Simulation summary

| formula | space group | theory | arithmetic mean of the Voigt and Reuss shear moduli [GPa] | Young's modulus E in the Hill approximation [GPa] | C11 [GPa] | C12 [GPa] | C13 [GPa] | C33 [GPa] |
|---|---|---|---|---|---|---|---|---|
| Ag2PbMnCl6 | R-3 | PET-OMat-S (machine-learned potential) | 5.39 | 15.28 | 47.14 | 28.20 | 24.74 | 33.49 |